Simulation summary

[DFT-r2SCAN] PtSn₂ (#225), lattice fixed to that of PtAl₂: DOS near EF (about ±0.2 eV) = 0.239 states/eV per atom, mean Fermi speed = 8.091 10⁵ m/s
[DFT-PBEsol] CaMo₂As₂ (#139): DOS near EF (about ±0.2 eV) = 0.703 states/eV per atom
[DFT (LDA)] YC₆ (#221): DOS near EF (about ±0.2 eV) = 0.238 states/eV per atom
[DFT-r2SCAN] HfIr₃ (#221): DOS near EF (about ±0.2 eV) = 0.640 states/eV per atom, mean Fermi speed = 5.159 10⁵ m/s, directionally averaged bare plasma frequency = 5.997 eV, (ρλ)_avg over directions = 8.559 10⁻¹⁶ Ω m²